* tetragonal GaMnMgO4 in No. 91: HSE ion-clamped dielectric constant 3.92, refractive index 1.98, refractive index anisotropy (Δn) 0.138, R (below Eg) 0.108, electronic polarizability 8.53 Å³ per formula unit
* orthorhombic PrK2Br5 in No. 62: r2SCAN+rVV10 rms displacement of Br along the a axis at 298 K 0.154 Å, root-mean-square displacement of bromine atoms along b at 298 K 0.140 Å, Br c-axis RMS displacement at 298 K 0.139 Å
* Ge7Si9 in P1: HSE06 + spin-orbit coupling σ/τ (undoped, 600 K) 0.00056 ×10¹⁸ per Ω m s, σ/τ (undoped, 900 K) 0.027 ×10¹⁸ per Ω m s
* monoclinic BiYSe3 in No. 11: r2SCAN and r2SCAN+rVV10 highest LO frequency of the IR-active modes 237 cm^-1
* rhombohedral Sn3PO4F3 in No. 146: r²SCAN peak electromechanical coupling k² of the shear thickness mode 27.2 %, largest thin-film piezoelectric coefficient e31,f 0.87 C m⁻², highest piezoelectric harvester figure of merit 4.0 GPa
* monoclinic CoAg3F6 in No. 14: r2SCAN+U E_form -1.59 eV per atom
* orthorhombic Rb2SiAs2 in No. 72: r2SCAN+rVV10 and r2SCAN strongest infrared line wavenumber 344 cm^-1, band strength A of the most intense IR absorption 798 km/mol, ΣI_IR 1077 km/mol, highest LO frequency of the IR-active modes 401 cm^-1
* BaMnIrO6 in P312, at 600 K: r2SCAN+U third-order force as a percentage of the second-order force for classical thermal displacements 21, percent of heat-carrying phonon scattering due to four-phonon processes 14, percentage of lattice thermal conductivity from wave-like tunnelling 10
* tetragonal RhCrGeO6 in No. 102, at T = 300 K: r2SCAN+U third-order force as a percentage of the second-order force for classical thermal displacements 12, percent of heat-carrying phonon scattering due to four-phonon processes 2, percentage of lattice thermal conductivity from wave-like tunnelling 1
* rhombohedral Cr4MgCu2S8 in No. 166: HSE ion-clamped dielectric constant 8.45, refractive index 2.91, refractive index anisotropy (Δn) 0.007, R (below Eg) 0.238, electronic polarizability 42.9 Å³ per formula unit
* Fe2CoGe in F-43m: GGA-PBEsol electronic mean free path λ at T = 300 K weighted by contribution to the current 11 nm, spin polarisation of the current towards the majority spin 71 %
* tetragonal zinc gallium sulfide in No. 111: r²SCAN mean Zn on-site force constant 112 N/m, mean Ga on-site force constant 183 N/m, mean S on-site force constant 155 N/m
* edgarbaileyite (Hg6Si2O7): r²SCAN phonon cutoff frequency 1143 cm^-1, highest zone-center longitudinal optical phonon frequency 1143 cm^-1, centroid of the phonon DOS 321 cm^-1, Debye temperature from the mean phonon frequency 616 K, widest gap in the phonon density of states 198 cm^-1, E_ZPE 59.7 meV atom⁻¹
* MgZnSe2 in R3m: r2SCAN and r2SCAN+rVV10 ion-clamped dielectric constant 5.26, ε0 − ε∞ 2.79, refractive index 2.29, refractive index anisotropy (Δn) 0.044, R (below Eg) 0.154, electronic polarizability 13.6 Å³ per formula unit
* orthorhombic Ca3SrSe4 in No. 65, at T = 600 K: r2SCAN+rVV10 phonon frequency below which 50% of the heat is carried for a grain size of 100 nm 80 cm^-1, phonon frequency below which 90% of the heat is carried for a grain size of 100 nm 136 cm^-1
* cubic AlTaNi2 in No. 225: r²SCAN ħΩ_p 4.2 eV, rms Fermi velocity √⟨v_F²⟩ 0.42 ×10⁶ m/s, ω_log 8.6 meV, ħω̄_2 12 meV, λ⟨(ħω)²⟩ 120 meV², λ-weighted median phonon energy 8.0 meV
* tetragonal GaPt2Zr2Sb in No. 122: r²SCAN ion-clamped dielectric constant 16.1, ε0 − ε∞ 4.10, refractive index 4.01, refractive index anisotropy (Δn) 0.006, R (below Eg) 0.361, electronic polarizability 24.8 Å³ per formula unit
* covellite CuS in P63/mmc, holes: r2SCAN + spin-orbit coupling (remark: The undoped crystal's own electrons and holes change the coefficient by 10 μV/K or more up to 10²¹ per cm³ at 300 K, up to 10²¹ at 600 K and up to 10²¹ at 900 K, and the second set's often at heavier doping and lower temperature too. Those values hang on the overlap, and on giving electrons and holes the same relaxation time. r2SCAN can close a real gap. HSE06 gives these bands no gap) Seebeck coefficient S at T = 600 K and doping concentration 1e+18 cm⁻³ 16 μV/K, Seebeck coefficient S at T = 600 K and doping concentration 1e+19 cm⁻³ 16 μV/K, Seebeck coefficient S at T = 600 K and doping concentration 1e+20 cm⁻³ 16 μV/K, Seebeck coefficient S at T = 600 K and doping concentration 1e+21 cm⁻³ 14 μV/K
* LiSrTa2O6(OH) in Ama2, holes: r2SCAN + spin-orbit coupling Seebeck coefficient S at T = 300 K and doping concentration 1e+18 cm⁻³ 665 μV/K, Seebeck coefficient S at T = 300 K and doping concentration 1e+19 cm⁻³ 467 μV/K, Seebeck coefficient S at T = 300 K and doping concentration 1e+20 cm⁻³ 275 μV/K, Seebeck coefficient S at T = 300 K and doping concentration 1e+21 cm⁻³ 117 μV/K
* rhombohedral Bi3Se4 in No. 166: PBEsol + spin-orbit coupling temperature coefficient of resistivity at 300 K 0.34 % per K, 77 K resistivity 19 μΩ·cm, 300 K resistivity of a 8 nm line along the most conductive of the three axes 100 μΩ·cm, electronic mean free path λ at T = 300 K weighted by contribution to the current 3.6 nm, transport relaxation time τtr (Drude model, 300 K) 5.9 fs, κel at 300 K from the Wiedemann–Franz relation 8.2 W m⁻¹ K⁻¹
* tetragonal MnCaGe in No. 129: r²SCAN (remark: without LO-TO splitting) highest-frequency Γ mode without LO–TO splitting 234 cm^-1
* alpha-BaZr(PO4)2 in C2/m: r²SCAN P–O nearest-neighbor distance 1.51 Å, Zr–O nearest-neighbor distance 2.03 Å, Ba–O nearest-neighbor distance 2.82 Å
* scheelite calcium wolframate: r²SCAN root-mean-square displacement of Ca along one axis at 298 K 0.085 Å, root-mean-square displacement of W along one axis at 298 K 0.077 Å, root-mean-square displacement of O along one axis at 298 K 0.097 Å
* wurtzite cuprous hydride, hole carriers: HSE06 + spin-orbit coupling maximum power factor per unit relaxation time (PF/τ) at 300 K 18 ×10¹⁰ W/(m K² s), maximum power factor per unit relaxation time (PF/τ) at 600 K 63 ×10¹⁰ W/(m K² s), maximum power factor per unit relaxation time (PF/τ) at 900 K 120 ×10¹⁰ W/(m K² s)